transition-state theory on HSE06-D3(BJ)//r2SCAN+rVV10 gives the reaction O-[C6H12BO2]* + MoO2Cl2 → O-MoOCl2(O[C6H12BO2])* at a full inhibitor layer of pinacolborane (bound by HBpin + H* → BC6H12O2* + H2; 2.8 per nm²), less one molecule per cell, on amorphous SiO2 with 4.1 OH/nm² (cell footprint 1.45 nm², gas pressure set to 10 Pa) (remark: not checked against measurements; one patch of a glass that a learned potential made; the slab has a lower form; with estimated vibrations) a log10 of the first-order rate constant for reaction of the adsorbed species, in s⁻¹, at 400 °C of -0.4.